Computed values

| crystal | space group | method | remark | result | expt. |
|---|---|---|---|---|---|
| barium selenide (100)/Ag2ZnSiS4(010) junction | - | r2SCAN+rVV10 with HSE06 band edges | - | valence band offset ΔE_v (positive if lower in Ag2ZnSiS4) 0.616 eV; conduction band offset ΔE_c (positive if lower in Ag2ZnSiS4) 0.303 eV | - |
| thallium bismuth sulfide (10-14) with a molybdenum disilicide (110) overlayer, lattice match 2 | - | r2SCAN+rVV10 | this method failed a lab check: work of separation | interfacial work of separation 1.16 J/m² | - |
| ZnxCd1−xS (x = 0.0625)/InxGa1−xP (x = 0.9375) heterojunction (substrate: InP(110)) | - | HSE06 + SOC | - | valence band offset ΔE_v (positive if lower in In0.9375Ga0.0625P) -0.910 eV; computed E_g(Zn0.0625Cd0.9375S) 2.08 eV; computed E_g(In0.9375Ga0.0625P) 1.35 eV | - |
| forsterite (Mg2SiO4) | - | DFT (r2SCAN) | - | G 84 GPa; tensile modulus 208 GPa | shear modulus 81.08 GPa (olivine, single crystal, 298 K, Hill average from single-crystal elastic constants, ultrasonic pulse), Young's modulus 201 GPa (orthorhombic, 293 K, polycrystal average from single-crystal data) |
| cobalt monosilicide/Ga2AsSb(001) | - | DFT (r2SCAN) | - | interfacial energy γ 1.51 J/m² | - |
| Fm-3m Al(100) on I41/amd HfSiO4(110) | - | r2SCAN+rVV10 | this method failed a lab check: work of separation | interfacial work of separation 0.841 J/m² | - |
| AuZn(110) on a lanthanum oxytelluride (103) substrate | - | r2SCAN+rVV10 with HSE06 band edges | this method failed a lab check: a barrier's change between two metals on one substrate | n-type barrier height 1.60 eV; p-type barrier height 1.02 eV | - |
| Cu2HgSiSe4(010) with a silver(111) overlayer | - | r2SCAN+rVV10 | this method failed a lab check: work of separation | interfacial work of separation 0.840 J/m² | - |
| hafnium diboride (10-11) with a beryllium(0001) overlayer | - | r2SCAN+rVV10 | - | interfacial work of separation 3.08 J/m²; shortest distance across the interface 1.95 Å; contact potential difference 1.09 eV | - |
| Zn0.25Mg0.75S0.8125Se0.1875/germanium heterojunction (substrate: Ge(110)) | - | HSE06 + SOC | this method failed a lab check: barrier for electrons | conduction band offset ΔE_c (positive if lower in Zn0.25Mg0.75S0.8125Se0.1875) -0.331 eV | - |
| hexagonal molybdenum ditelluride (0001) with a chromium triiodide (0001) overlayer | - | r2SCAN+rVV10 | - | interfacial work of separation 0.248 J/m²; shortest distance across the interface 3.88 Å; dipole-induced potential shift at the interface 0.191 eV | - |
| SrFI on MgPSe3 | - | r2SCAN+rVV10 with HSE06 band edges | this method failed a lab check: barrier for holes | valence band offset ΔE_v (positive if lower in SrFI) 0.618 eV | - |
| I-42m Cu2ZnSiTe4(110) on Pn-3m Cu2O(110) | - | r2SCAN+rVV10 | - | shortest distance across the interface 1.86 Å | - |
| In0.125Al0.1875Ga0.6875As0.5625P0.4375/InxAl1−xP (x = 0.25) heterojunction (substrate: In0.25Al0.75P(001)) | - | HSE06 + SOC | - | conduction band offset ΔE_c (positive if lower in In0.125Al0.1875Ga0.6875As0.5625P0.4375) -0.398 eV; valence band offset ΔE_v (positive if lower in In0.25Al0.75P) 0.659 eV; computed E_g(In0.125Al0.1875Ga0.6875As0.5625P0.4375) 1.93 eV; computed E_g(In0.25Al0.75P) 2.20 eV | - |
| R-3c Ti2O3(01-12) on Pmc21 AlGaN2(100) [wurtzite (11-20)] | - | r2SCAN+rVV10 with HSE06 band edges | this method failed a lab check: a barrier's change between two metals on one substrate | n-type barrier height 1.17 eV; p-type barrier height 3.21 eV | - |
| Pm-3m Ti3AlN(100) on Fm-3m Cu(100), fit 3 | - | r2SCAN+rVV10 | - | interfacial work of separation 3.24 J/m²; shortest distance across the interface 2.41 Å; contact potential difference -0.366 eV | - |
| 1L antimonene/ruthenium aluminide (110) | - | r2SCAN+rVV10 | the sheet didn't stay whole | unrelaxed work of adhesion 2.49 J/m²; equilibrium interlayer distance d_eq 2.37 Å; contact work function 4.88 eV; E_vac(with sheet) − E_vac(without sheet) -0.549 eV | - |
| TaNi3(100) on an AlWO4(20-1) substrate | - | r2SCAN+rVV10 with HSE06 band edges | this method failed a lab check: a barrier's change between two metals on one substrate | n-type barrier height 0.337 eV; p-type barrier height 1.99 eV | - |
| Sn(100) on SnO2(100) (rutile structure) | - | r2SCAN+rVV10 | - | interlayer distance at the interface 2.17 Å | - |
| niobium carbide (100) with a sodium(100) overlayer | - | r2SCAN+rVV10 | - | interfacial work of separation 0.781 J/m²; shortest distance across the interface 2.46 Å; contact potential difference -1.07 eV | - |
| Fm-3m Ca(100) on Fm-3m K2Te(110), fit 3 | - | r2SCAN+rVV10 with HSE06 band edges | this method failed a lab check: a barrier's change between two metals on one substrate | n-type barrier height 0.204 eV; p-type barrier height 2.58 eV | - |
| R-3m PtCoO2(0001) on P3221 SiO2(01-11) | - | r2SCAN+rVV10 with HSE06 band edges | this method failed a lab check: a barrier's change between two metals on one substrate | n-type barrier height 3.51 eV; p-type barrier height 4.36 eV | - |
| Y2TaPd9 | P4/mmm | DFT (r2SCAN) | - | bulk modulus B 160 GPa | - |
| P42/mnm GeO2(100) on P4/nmm PbBrF(001) | - | r2SCAN+rVV10 with HSE06 band edges | - | valence band offset ΔE_v (positive if lower in PbBrF) -1.68 eV; conduction band offset ΔE_c (positive if lower in PbBrF) -1.20 eV | - |